First-principles data

Within GGA-PBE, HScO2 (space group Pa-3, cubic) (constrained to the HInO2 lattice) (remark: doubtful) is found to have an electron effective mass m* of 1.18 mₑ.
Within optB88-vdW, Sc2AsPO8 (space group I-4m2, tetragonal) (ε_[100] = +2%, uniaxial) (remark: doubtful) is found to have an electron effective mass m* of 0.86 mₑ.
SnHfPb2O6 (space group Pmm2, orthorhombic) was studied in optB88-vdW, where its electron effective mass m* equals 0.45 mₑ.
LaAgO2 (space group R-3m) (on the lattice of LuAgO2) was studied in GGA-PBEsol, where its electron effective mass m* equals 0.48 mₑ.
Within rev-vdW-DF2, CaSnCl4 (space group P4/nmm) (at 1 GPa) is found to have an electron effective mass m* of 0.59 mₑ.
Within GGA-PBE, HgCd6Te7 (space group R3m, rhombohedral) (remark: doubtful: the gap is so narrow that the bands may be inverted) is found to have an electron effective mass m* of 0.03 mₑ.
NaLiTa2O6 (space group Cmmm) was studied in r²SCAN, where its electron effective mass m* equals 0.45 mₑ.
Within GGA-PBEsol, rhombohedral aluminum carbide (+3% (0001) biaxial strain) (remark: doubtful) is found to have an electron effective mass m* of 0.32 mₑ.
Within GGA-PBEsol, TiGeO4 (space group P-421m) is found to have an electron effective mass m* of 1.33 mₑ.
Within GLLB-SC, Cd6S5Se (space group P3m1) (+0.8% biaxial strain in the (10-10) plane) is found to have an electron effective mass m* of 0.16 mₑ.
tetragonal zircon BiVO4 (space group I41/amd) (+2.4% uniaxial strain along [110]) was studied in GLLB-SC, where its electron effective mass m* equals 1.59 mₑ.
magnesium tantalate (MgTa2O6) (space group Cmmm, orthorhombic) was studied in GGA-PBEsol, where its electron effective mass m* equals 0.91 mₑ.
Within AM05, ordered Sr0.5Ca0.5ZrO3 (space group Fm-3m, cubic) is found to have an electron effective mass m* of 0.48 mₑ.
PbAl2SrO6 (space group I-42m, tetragonal) (constrained to the SrAl2TiO6 lattice) was studied in GGA-PBEsol (remark: doubtful: the gap is so narrow that the bands may be inverted), where its electron effective mass m* equals 0.26 mₑ.
ScBi2LaO6 (space group R3, rhombohedral) was studied in GGA-PBE, where its electron effective mass m* equals 0.97 mₑ.
Within GGA-PBE, alpha-quartz silica (-0.75% (0001) biaxial strain) is found to have an electron effective mass m* of 0.50 mₑ. Experimentally, SiO2 (amorphous) has an electron mass of 0.5 m_e (film, tunnelling effective mass, thermally grown thin oxide, Fowler-Nordheim tunnelling).